{"formula": "C1 Cl2 Nb2", "sg": "R-3m", "xc": "optB86b-vdW", "net moment [μB/atom]": 0.00}
{"formula": "orthorhombic Ca₂Ge", "xc": "HSE06", "calculated least direct gap [eV]": 0.74}
{"formula": "pyrochlore Sc2Si2O7", "sg": "Fd-3m", "xc": "G0W0@r²SCAN", "least direct gap by G0W0 from r2SCAN [eV]": 6.83, "excess of the least direct gap over the band gap by G0W0 from r2SCAN [eV]": 0.08}
{"formula": "Al1 Ge1 Si1 Th1", "sg": "P-3m1", "xc": "r²SCAN", "volume [Å³/atom]": 21.8}
{"formula": "K2VO2(PO4)", "sg": "P21/c", "xc": "r²SCAN", "energy of formation [eV/atom]": -2.51}
{"formula": "Cu3Pd/Pd(111) at −2% strain, 90 °C", "xc": "VASP (RPBE)", "lowest exchange energy with the second layer [eV]": -0.30, "CO adsorption energy [eV]": -1.34, "M-CO stretch of atop CO [cm⁻¹]": 439, "C-O stretch of atop CO [cm⁻¹]": 2058}
{"formula": "CaHfN2", "sg": "R-3m", "xc": "r²SCAN", "energy of formation [eV/atom]": -1.82}
{"formula": "Os(0001) with a lattice strain of −1% (25 °C, 10 Pa)", "xc": "VASP (RPBE)", "remark": "counted from water less hydrogen", "energy of adsorbed O [eV]": 0.13}